First-principles data

MnCu2Ga (space group Fm-3m, #225)
functional: HSE
average volume per atom: 13.7 A^3/atom